Simulation summary

| compound | space group | method | computed smallest direct gap [eV] |
|---|---|---|---|
| monoclinic Al$_2$TeS$_4$ | C2/m | BEEF-vdW | 1.831 |